Simulation summary

When the gas-phase dissociative ionization e⁻ + RuMe3 → RuMe2 + CH3⁺ + 2 e⁻ is calculated with r2SCAN-D4//ωB97X-D3(BJ) (remark: not checked against measurements), the thermochemical threshold Eth(0 K) is 12.59 eV.